Calculated properties

DFT-r2SCAN run on Ba₄Ag₃Te (Pm, #6) finished: dNN(Ag–Ag) = 3.00 Å, dNN(Ba–Ag) = 3.43 Å, dNN(Ba–Te) = 3.50 Å
DFT-r2SCAN run on CoSn₆Sb (C2/m, #12) finished: dNN(Co–Sn) = 2.49 Å, dNN(Sn–Sn) = 2.91 Å, dNN(Sn–Sb) = 2.97 Å
DFT-r2SCAN run on La6Ni2Al (Immm) finished: dNN(La–Ni) = 2.58 Å, dNN(Ni–Al) = 2.87 Å, dNN(La–Al) = 3.15 Å
r2SCAN+rVV10 run on TaSe₂Br₂ (P1̄, #2) finished: dNN(Se–Se) = 2.30 Å, dNN(Ta–Se) = 2.61 Å, dNN(Ta–Br) = 2.75 Å
r2SCAN+U run on Rb₂NpO₂Br₄ (C2/m, #12) finished: dNN(Np–O) = 1.74 Å, dNN(Np–Br) = 2.83 Å, dNN(Rb–Br) = 3.54 Å
r2SCAN+rVV10 run on AgInBi₂ (P4/mmm, #123) finished: dNN(Ag–Bi) = 3.14 Å, dNN(In–In) = 3.43 Å
r2SCAN+rVV10 run on CsAg2I3 (Pnma) finished: dNN(Ag–I) = 2.81 Å, dNN(Cs–I) = 3.81 Å
DFT-r2SCAN run on Nb₄GeSiC₂ (P6̄m2, #187) finished: dNN(Nb–C) = 2.21 Å, dNN(Nb–Si) = 2.65 Å, dNN(Nb–Ge) = 2.71 Å
DFT-r2SCAN run on CaAcZn₂ (Fm3̄m, #225) finished: dNN(Ac–Zn) = 3.29 Å, dNN(Ca–Zn) = 3.29 Å
r2SCAN+rVV10 run on Rb₂HfBr₂Cl₄ (I4/mmm, #139) finished: dNN(Hf–Cl) = 2.44 Å, dNN(Hf–Br) = 2.61 Å, dNN(Rb–Br) = 3.60 Å
r2SCAN+rVV10 run on Cs2Ho2PuSe6 (C2/m) finished: dNN(Pu–Se) = 2.83 Å, dNN(Ho–Se) = 2.85 Å, dNN(Cs–Se) = 3.59 Å
DFT-r2SCAN run on NaGaSiF₆ (P312, #149) finished: dNN(Si–F) = 1.70 Å, dNN(Na–F) = 2.27 Å, dNN(Ga–F) = 2.64 Å